Task: estimate the DFT (r2SCAN) result for NiS (nickel sulfide) (space group No. 225).
Answer: net magnetic moment 0.00 μB per atom

Task: estimate the DFT (r2SCAN) result for Cs2TlGaTe4 (space group C2).
Answer: volume 44.2 Å³ per atom

Q: What does hybrid DFT (HSE06) give for α-MoHg2O4?
A: The calculated least direct gap is 2.76 eV and the calculated band gap with spin-orbit coupling is 2.66 eV.

Task: estimate the r²SCAN+rVV10 result for ordered Mg0.5Zn0.5GeAs2 (space group No. 82).
Answer: shear modulus 35 GPa and Young's modulus 89 GPa

Task: estimate the Boltzmann equation in PET-MAD, on a structure that the potential relaxed and DFT didn't result for MgAgSb (magnesium silver antimonide) (space group No. 120) (temperature: 300).
Answer: mean width of the phonons, as a share of their frequency, at 300 K by the Boltzmann equation in a learned potential 11.10 %

Task: estimate the DFT (r2SCAN) result for Sm11Rh4Hg9 intermetallic (space group No. 65) (remark: 4f levels left out).
Answer: calculated band gap 0.00 eV

Q: What does Boltzmann equation in the hybrid HSE06 give for β-TiBa2O4 (temperature: 300)?
A: The mean lattice thermal conductivity in HSE06 at 300 K is 1.07 W/(m K), the lattice thermal conductivity in its worst direction at 300 K by the Boltzmann equation in HSE06 is 0.93 W/(m K), the ratio of the best direction's lattice thermal conductivity to the worst's at 300 K by the Boltzmann equation in HSE06 is 1.39, the mean width of the phonons, as a share of their frequency, at 300 K by the Boltzmann equation in HSE06 is 5.84 % and the share of the lattice thermal conductivity that is tunnelling between modes at 300 K by the Boltzmann equation in HSE06 is 35.57 %.

Q: What does DFT (r2SCAN) give for Mg2Si3O8 (space group C2/m)?
A: The bulk modulus is 195 GPa.

Task: estimate the DFT (r2SCAN) result for YSc2Ti3B12 (yttrium scandium titanium boride) (space group No. 191).
Answer: formation energy -0.94 eV per atom

Task: estimate the HSE06+D3 result for GaTeCl (space group No. 61).
Answer: calculated band gap 3.27 eV

Q: What does r²SCAN+rVV10 give for RbNdTe2 (rubidium neodymium telluride) (space group No. 166)?
A: The formation energy is -1.67 eV per atom.

Task: estimate the DFT (r2SCAN) result for the (111) surface of FeCo2Ni (space group P4/mmm).
Answer: work function 4.95 eV

Task: estimate the Ziman's formula (on r²SCAN's electron-phonon coupling, with PBEsol's spin-orbit correction) result for Ti5CuBi3 intermetallic (space group No. 193).
Answer: rise of the phonon-limited resistivity with temperature at 300 K in r2SCAN, with any correction for spin-orbit coupling 0.361 % per K

Q: What does r²SCAN0 give for Rb3Ba2W2O12As (space group No. 2)?
A: The net magnetic moment is 0.00 μB per atom.

Q: What does hybrid DFT (HSE06) give for CdGe6Te7 (space group No. 160)?
A: The calculated band gap is 0.55 eV.

Task: estimate the hybrid DFT (HSE06) result for KHg2AlTe4 (space group C2221).
Answer: calculated least direct gap 1.26 eV

Task: estimate the Meep, on r²SCAN with the gap of HSE06 result for Zn2BeTe3 (space group Cc).
Answer: efficiency of a flat lens's zone at 633 nm 80 %

Q: What does r²SCAN+rVV10 give for the (100) surface of Cu2Be3Te4 (copper beryllium telluride) (space group No. 115) (remark: may be polar)?
A: The surface energy is 0.48 J/m².

Task: estimate the DFT (r2SCAN) result for VF2 (vanadium fluoride) (space group No. 61).
Answer: largest atomic moment 2.25 μB, magnetisation 0.00 T and lead of parallel spins over the best other order -18 meV per magnetic atom

Q: What does DFT (r2SCAN) give for LiTi2N3 (lithium titanium nitride) (space group No. 63)?
A: The shear modulus is 77.6 GPa and the Young's modulus is 197 GPa.

Q: What does DFT (r2SCAN) give for Li4Al2Ti5Nb4O25 (space group P1) (no spin)?
A: The calculated least direct gap is 2.79 eV.

Task: estimate the DFT (r2SCAN) result for FeCo6Pt3 (space group C2/m).
Answer: net magnetic moment 1.57 μB per atom

Q: What does DFT (r2SCAN) give for the (11-23) surface of Mn3FeSi4 (manganese iron silicide) (space group No. 146)?
A: The surface energy is 1.90 J/m².

Task: estimate the r²SCAN+U result for Mg3NiO4 (magnesium nickel oxide) (space group No. 221) (temperature: 300, grain: 20).
Answer: share of the heat-carrying phonons' scattering that is by four-phonon collisions at 300 K by the Boltzmann equation in r2SCAN+U 6.1 % and free path beyond which half of the heat is carried at 300 K by the Boltzmann equation in r2SCAN+U 204.5 nm

In experiments on GeS (alpha-SnS type, Pnma), the bulk modulus is 40.7 GPa.
Task: estimate the r²SCAN+D4 result for GeS (space group No. 63).
Answer: bulk modulus 26 GPa

Task: estimate the r²SCAN+rVV10 result for HfBeSi (space group I41md).
Answer: bulk modulus 154 GPa

Task: estimate the DFT (r2SCAN) result for the (013) surface of Sn2Ge3PI (space group No. 43).
Answer: surface energy 0.33 J/m²

Task: estimate the r²SCAN+rVV10 result for KTlSe (potassium thallium selenide) (space group No. 57).
Answer: calculated least direct gap 1.29 eV

Q: What does DFT (r2SCAN) give for the (11-22) surface of CaInSn intermetallic (space group No. 186)?
A: The surface energy is 0.59 J/m².

Q: What does r²SCAN+U give for Gd2CuTiO6 (gadolinium copper titanium oxide) (space group No. 2)?
A: The largest atomic moment is 6.86 μB, the magnetisation is 0.00 T and the lead of parallel spins over the best other order is -4.1 meV per magnetic atom.

Task: estimate the DFT (r2SCAN) result for the (01-11) surface of Mn3Co2Ni (space group P-3m1).
Answer: surface energy 2.24 J/m²

Q: What does DFT (PBEsol) give for Ti4TaB4N3 (space group P-3m1)?
A: The shear modulus is 216 GPa and the Young's modulus is 521 GPa.